Simulation summary

Q: What does DFT-r2SCAN give for ZnAl<sub>2</sub>S<sub>4</sub> (P-42m, No. 111)?
A: The quadrupole coupling size (Al) is 1.23 MHz, the highest NQR line (Al) is 0.365 MHz, the field gradient Vzz (S) is -8.12 ×10²¹ V/m², the field gradient's asymmetry (S) is 0.21, the quadrupole coupling size (S) is 13.6 MHz and the highest NQR line (S) is 6.87 MHz.

Q: What does DFT-r2SCAN give for Zr<sub>5</sub>Co<sub>2</sub>Ge (I4/mcm, No. 140)?
A: The quadrupole coupling size (Ge) is 24.6 MHz and the highest NQR line (Ge) is 4.10 MHz.

Task: estimate the r2SCAN+U result for Na2CoGeO4 (Pc).
Answer: quadrupole coupling size (Ge) 3.35 MHz and highest NQR line (Ge) 0.551 MHz

Q: What does DFT-r2SCAN give for MnRh<sub>6</sub>Pd (P4/mmm, No. 123)?
A: The quadrupole coupling size (Pd) is 32.7 MHz and the highest NQR line (Pd) is 9.82 MHz.

Task: estimate the DFT-r2SCAN result for CaPd<sub>2</sub>Ga<sub>5</sub> (Immm, No. 71).
Answer: quadrupole coupling size (Pd) 39.3 MHz and highest NQR line (Pd) 10.9 MHz

Task: estimate the DFT-r2SCAN result for Ba<sub>2</sub>In<sub>2</sub>Ge<sub>2</sub>As (C2/m, No. 12).
Answer: quadrupole coupling size (In) 187 MHz, highest NQR line (In) 31.1 MHz, field gradient Vzz (Ge) -11.0 ×10²¹ V/m², field gradient's asymmetry (Ge) 0.09, quadrupole coupling size (Ge) 52.1 MHz and highest NQR line (Ge) 8.68 MHz

Q: What does DFT-r2SCAN give for LaGe<sub>2</sub> (Cmmm, No. 65)?
A: The quadrupole coupling size (Ge) is 44.6 MHz and the highest NQR line (Ge) is 6.94 MHz.

Task: estimate the DFT-r2SCAN result for CuAlTeO6 (P42nm).
Answer: quadrupole coupling size (Al) 2.86 MHz, highest NQR line (Al) 0.856 MHz, field gradient Vzz (Te) -4.29 ×10²¹ V/m² and field gradient's asymmetry (Te) 0.73

Task: estimate the r2SCAN+rVV10 result for MnVTe<sub>4</sub> (P2/m, No. 10).
Answer: quadrupole coupling size (V) 5.35 MHz and highest NQR line (V) 1.05 MHz

Q: What does DFT-r2SCAN give for Ca<sub>2</sub>NiCoN<sub>2</sub> (P4<sub>2</sub>/mnm, No. 136)?
A: The quadrupole coupling size (Ni) is 12.2 MHz, the highest NQR line (Ni) is 6.23 MHz, the field gradient Vzz (Co) is 1.33 ×10²¹ V/m², the field gradient's asymmetry (Co) is 0.13, the quadrupole coupling size (Co) is 13.5 MHz and the highest NQR line (Co) is 2.90 MHz.

Q: What does DFT-r2SCAN give for LaCuZnAs<sub>2</sub> (P3m1, No. 156)?
A: The quadrupole coupling size (Cu) is 12.2 MHz, the highest NQR line (Cu) is 6.08 MHz, the field gradient Vzz (Zn) is -0.88 ×10²¹ V/m², the field gradient's asymmetry (Zn) is 0.00, the quadrupole coupling size (Zn) is 2.59 MHz and the highest NQR line (Zn) is 0.776 MHz.

Task: estimate the DFT-r2SCAN result for MnCo<sub>2</sub>GaN (P4/mmm, No. 123).
Answer: quadrupole coupling size (Co) 51.5 MHz, highest NQR line (Co) 10.7 MHz, field gradient Vzz (Ga) 1.10 ×10²¹ V/m², field gradient's asymmetry (Ga) 0.00, quadrupole coupling size (Ga) 4.55 MHz and highest NQR line (Ga) 2.27 MHz